{"compound": "potassium copper carbide (KCuC2)", "space_group": "P4/mmm", "method": "PBEsol0", "calculated band gap [eV]": 3.66}
{"compound": "hafnium titanium silicide (HfTiSi)", "space_group": "P4/nmm", "method": "HSEsol+SOC", "calculated band gap [eV]": 0.00}
{"compound": "(100) ordered Ti2In0.5Ga0.5 surface", "space_group": "C2/m", "system": "13.5 Å film", "method": "HSE06", "calculated band gap [eV]": 0.00}
{"compound": "cesium aluminum telluride (CsAlTe2)", "space_group": "C2/c", "method": "DD-RSH-CAM", "calculated band gap [eV]": 3.36}